Q: What does ωB97M-V/C-PCM//B3LYP-D4 give for the aqueous cleavage of the Si-N bond of Si(NH2)2(OH)-NHSiH3 (a cluster model of silicon nitride) by H2O2 (keeping its O-O bond) (3 further explicit waters, etchant at 1 mol/L, associative path) (remark: this method missed its lab check)?
A: The G_rel of the reactant complex (RC) at 25 °C, with the infinitely separated reactants set to zero is 16.4 kJ mol⁻¹, the ΔG‡(TS1) vs. separated reactants (Si–O formation, 25 °C) is 62.9 kJ mol⁻¹, the Gibbs energy change from the separated reactants to the first intermediate (adduct) at 25 °C is -0.4 kJ mol⁻¹, the Gibbs free energy change from the separated reactants to the second intermediate, an adduct, at 25 °C is 30.5 kJ mol⁻¹, the Gibbs free energy of TS3 (H transfer) relative to the separated reactants at 25 °C is 43.2 kJ mol⁻¹ and the free energy of adduct intermediate IM3 with respect to the isolated reactants at 25 °C is 32.5 kJ mol⁻¹.

Q: What does PBE0-D3(BJ)/SMD//B3LYP-D4 give for the aqueous oxidation of the Si-Si bond of SiH2(OH)-SiH2OH (a cluster model of silicon) by HO2⁻ (3 further explicit waters, etchant at 1 mol/L, multistep oxidation) (remark: this method missed its lab check)?
A: The G_rel of the reactant complex (RC) at 25 °C, with the infinitely separated reactants set to zero is -24.1 kJ mol⁻¹, the ΔG‡(TS1) vs. separated reactants (Si–O formation, 25 °C) is 9.8 kJ mol⁻¹, the G_rel of the intermediate (adduct, 25 °C, separated reactants as reference) is -8.5 kJ mol⁻¹, the TS2 free energy relative to the sum of the isolated reactants (Si-O forms as Si-Si and O-O break with H transfer, T = 25 °C) is 10.2 kJ mol⁻¹ and the Gibbs free energy of the product complex relative to the separated reactants at 25 °C is -571.2 kJ mol⁻¹.

Q: What does ωB97M-V/C-PCM//B3LYP-D4 give for the aqueous cleavage of the Hf-O bond of Hf(OH)3-OHf(OH)3 (a cluster model of HfO2) by acid hydrolysis with H3O⁺ (3 further explicit waters, etchant at 1 mol/L, hydrolysis) (remark: this method missed its lab check; includes the metal's uptake of water; the metal may hold too few waters; forms with a further bridge, which can be much lower, were left out)?
A: The G_rel of the reactant complex (RC) at 25 °C, with the infinitely separated reactants set to zero is -186.0 kJ mol⁻¹, the free energy change from the separate reactants to the Hf-O bond-breaking transition state at 25 °C is -104.2 kJ mol⁻¹ and the Gibbs free energy of the product complex relative to the separated reactants at 25 °C is -127.4 kJ mol⁻¹.

Q: What does ωB97M-V/C-PCM//B3LYP-D4 give for the reaction SiH2(OH)-SiF3 + F⁻ (Si-Si cleavage, aqueous, Si cluster model) (3 further explicit waters, etchant at 1 mol/L, associative path) (remark: this method missed its lab check)?
A: The G_rel of the reactant complex (RC) at 25 °C, with the infinitely separated reactants set to zero is 10.1 kJ mol⁻¹, the ΔG‡(TS1) vs. separated reactants (Si–F formation, 25 °C) is 23.6 kJ mol⁻¹, the Gibbs energy change from the separated reactants to the first intermediate (adduct) at 25 °C is -17.2 kJ mol⁻¹, the Gibbs free energy of TS2 (Si–Si bond cleavage) relative to the separated reactants at 25 °C is -11.5 kJ mol⁻¹, the Gibbs free energy of the second intermediate (bond cleaved, new group on the central atom) relative to the separated reactants at 25 °C is -19.9 kJ mol⁻¹ and the Gibbs energy at 25 °C of the third reaction intermediate (bond broken, new group bonded to the center) minus that of the separated reactants is -14.5 kJ mol⁻¹.